- Ta2V2Si4SbP3 (I4mm): LAK (remark: doubtful: it includes the strain energy of another functional's geometry) energy of mixing from TaVSi2Sb2 and TaVSi2P2 in the P4mm structure 91.50 meV/atom